First-principles data

[ωB97M(2)//PBE0-D3(BJ)] gas-phase reaction Cu(OH) → Cu + OH (remark: not checked against measurements): bond dissociation enthalpy at 298 K = 318.8 kJ/mol
[ωB97M(2)//PBE0-D3(BJ)] gas-phase reaction AsI3 → AsI2 + I: bond dissociation enthalpy at 298 K = 180.7 kJ/mol
[CCSD(T)//PBE0-D3(BJ)] gas-phase reaction NbF5(py) → NbF5 + pyridine, py: pyridine (remark: not checked against measurements): bond dissociation enthalpy at 298 K = 134.7 kJ/mol
[ωB97M-V//PBE0-D3(BJ)] the gas-phase reaction GeH3Br → GeH2Br + H: bond dissociation enthalpy at 298 K = 340.7 kJ/mol, Gibbs energy of reaction at 298 K and 1 bar = 303 kJ/mol, Gibbs energy of reaction at 500 K and 1 bar = 277 kJ/mol, Gibbs energy of reaction at 700 K and 1 bar = 250 kJ/mol
[PBE0-D3(BJ)] gas-phase reaction BMe2(CF3) → BMe(CF3) + Me (remark: not checked against measurements): bond dissociation enthalpy at 298 K = 441.3 kJ/mol, reaction entropy at 298 K and 1 bar = 160 J/(mol K)
[r²SCAN-D4//PBE0-D3(BJ)] the gas-phase reaction PbH → Pb + H (remark: spin-orbit coupling is treated only roughly): bond dissociation enthalpy at 298 K = 178.6 kJ/mol
[ωB97M-V//PBE0-D3(BJ)] gas-phase reaction GeH3(hmds) → GeH3 + hmds, hmds: bis(trimethylsilyl)amido (remark: not checked against measurements): bond dissociation enthalpy at 298 K = 368.3 kJ/mol, Gibbs energy of reaction at 298 K and 1 bar = 312 kJ/mol, Gibbs energy of reaction at 500 K and 1 bar = 273 kJ/mol, Gibbs energy of reaction at 700 K and 1 bar = 235 kJ/mol
[PBE0-D3(BJ)] gas-phase reaction In(OEt)3 → In(OEt)2 + OEt (remark: not checked against measurements): bond dissociation enthalpy at 298 K = 262.9 kJ/mol, reaction entropy at 298 K and 1 bar = 192 J/(mol K)
[CCSD(T)//PBE0-D3(BJ)] gas-phase reaction ZnMe(OPh) → ZnMe + OPh (remark: not checked against measurements): bond dissociation enthalpy at 298 K = 327.2 kJ/mol
[r²SCAN-D4//PBE0-D3(BJ)] gas-phase reaction SiH3(OEt) → SiH2(OEt) + H: bond dissociation enthalpy at 298 K = 367.2 kJ/mol
[r²SCAN-D4//PBE0-D3(BJ)] gas-phase reaction Ge(iBu)4 → Ge(iBu)3 + iBu: bond dissociation enthalpy at 298 K = 293.5 kJ/mol
[PBE0-D3(BJ)] the gas-phase reaction Rh(EtCp)(C2H4)2 → Rh(EtCp)(C2H4) + C2H4 (remark: not checked against measurements): bond dissociation enthalpy at 298 K = 170.2 kJ/mol, reaction entropy at 298 K and 1 bar = 172 J/(mol K)
[ωB97M-V//PBE0-D3(BJ)] gas-phase reaction Mg(SiMe3)Cl → MgCl + SiMe3 (remark: not checked against measurements): bond dissociation enthalpy at 298 K = 245.6 kJ/mol, Gibbs energy of reaction at 298 K and 1 bar = 199 kJ/mol, Gibbs energy of reaction at 500 K and 1 bar = 166 kJ/mol, Gibbs energy of reaction at 700 K and 1 bar = 134 kJ/mol
[ωB97M-V//PBE0-D3(BJ)] gas-phase reaction In(acnac) → In + acnac, acnac: 4-methylamino-3-penten-2-onato (remark: not checked against measurements; spin-orbit coupling is treated only roughly): bond dissociation enthalpy at 298 K = 342.7 kJ/mol, Gibbs energy of reaction at 298 K and 1 bar = 300 kJ/mol, Gibbs energy of reaction at 500 K and 1 bar = 271 kJ/mol, Gibbs energy of reaction at 700 K and 1 bar = 243 kJ/mol
[ωB97M(2)//PBE0-D3(BJ)] gas-phase reaction Sc(acnac)3 → Sc(acnac)2 + acnac, acnac: 4-methylamino-3-penten-2-onato (remark: not checked against measurements; the functionals disagree widely): bond dissociation enthalpy at 298 K = 478.0 kJ/mol
[ωB97M-V//PBE0-D3(BJ)] gas-phase reaction GeH3Cl → GeH2Cl + H: bond dissociation enthalpy at 298 K = 343.5 kJ/mol, Gibbs energy of reaction at 298 K and 1 bar = 306 kJ/mol, Gibbs energy of reaction at 500 K and 1 bar = 280 kJ/mol, Gibbs energy of reaction at 700 K and 1 bar = 253 kJ/mol
[ωB97M(2)//PBE0-D3(BJ)] gas-phase reaction AlH2(nPr) → AlH2 + nPr (remark: not checked against measurements): bond dissociation enthalpy at 298 K = 329.2 kJ/mol
[r²SCAN-D4//PBE0-D3(BJ)] gas-phase reaction GaH3(NCMe) → GaH3 + MeCN, NCMe: acetonitrile (remark: this method missed its lab check): bond dissociation enthalpy at 298 K = 63.2 kJ/mol
[r²SCAN-D4//PBE0-D3(BJ)] gas-phase reaction BMe3(SMe2) → BMe3 + Me2S (remark: this method missed its lab check): bond dissociation enthalpy at 298 K = 35.3 kJ/mol
[ωB97M-V//PBE0-D3(BJ)] gas-phase reaction Hf(NMe2)3(StBu) → Hf(NMe2)3 + StBu (remark: not checked against measurements): bond dissociation enthalpy at 298 K = 404.1 kJ/mol, Gibbs energy of reaction at 298 K and 1 bar = 348 kJ/mol, Gibbs energy of reaction at 500 K and 1 bar = 307 kJ/mol, Gibbs energy of reaction at 700 K and 1 bar = 267 kJ/mol
[ωB97M(2)//PBE0-D3(BJ)] gas-phase reaction La(iBu)Cl2 → LaCl2 + iBu (remark: not checked against measurements): bond dissociation enthalpy at 298 K = 279.7 kJ/mol
[PBE0-D3(BJ)] the gas-phase reaction CoCp(CO)2 → CoCp(CO) + CO (remark: this method missed its lab check): bond dissociation enthalpy at 298 K = 135.3 kJ/mol, reaction entropy at 298 K and 1 bar = 165 J/(mol K)
[ωB97M-V//PBE0-D3(BJ)] gas-phase reaction As(OH)3 → As(OH)2 + OH (remark: not checked against measurements): bond dissociation enthalpy at 298 K = 381.3 kJ/mol, Gibbs energy of reaction at 298 K and 1 bar = 333 kJ/mol, Gibbs energy of reaction at 500 K and 1 bar = 300 kJ/mol, Gibbs energy of reaction at 700 K and 1 bar = 268 kJ/mol
[PBE0-D3(BJ)] the gas-phase reaction NbCl5(thf) → NbCl5 + THF, thf: tetrahydrofuran (remark: not checked against measurements): bond dissociation enthalpy at 298 K = 86.5 kJ/mol, reaction entropy at 298 K and 1 bar = 174 J/(mol K)
[r²SCAN-D4//PBE0-D3(BJ)] gas-phase reaction SbMe2(OEt) → SbMe2 + OEt (remark: not checked against measurements): bond dissociation enthalpy at 298 K = 270.9 kJ/mol
[PBE0-D3(BJ)] the gas-phase reaction CoCp(C4H6) → CoCp + butadiene, C4H6: butadiene (remark: not checked against measurements): bond dissociation enthalpy at 298 K = 230.1 kJ/mol, reaction entropy at 298 K and 1 bar = 195 J/(mol K)
[CCSD(T)//PBE0-D3(BJ)] gas-phase reaction Mo(nPr)Cl5 → MoCl5 + nPr: bond dissociation enthalpy at 298 K = 88.2 kJ/mol
[CCSD(T)//PBE0-D3(BJ)] the gas-phase reaction Zr(MeCp)H3 → Zr(MeCp)H2 + H (remark: not checked against measurements): bond dissociation enthalpy at 298 K = 311.3 kJ/mol
[r²SCAN-D4//PBE0-D3(BJ)] gas-phase reaction IrCp(CO)(thf) → IrCp(CO) + THF, thf: tetrahydrofuran (remark: not checked against measurements; a ground state's spin is unsure): bond dissociation enthalpy at 298 K = 94.2 kJ/mol
[PBE0-D3(BJ)] gas-phase reaction Ta(SiMe3)Cl4 → TaCl4 + SiMe3 (remark: not checked against measurements): bond dissociation enthalpy at 298 K = 194.4 kJ/mol, reaction entropy at 298 K and 1 bar = 181 J/(mol K)
[ωB97M(2)//PBE0-D3(BJ)] gas-phase reaction SnCl2(thf) → SnCl2 + THF, thf: tetrahydrofuran (remark: not checked against measurements): bond dissociation enthalpy at 298 K = 86.0 kJ/mol
[r²SCAN-D4//PBE0-D3(BJ)] gas-phase reaction GeH3(vinyl) → GeH3 + vinyl (remark: not checked against measurements): bond dissociation enthalpy at 298 K = 330.0 kJ/mol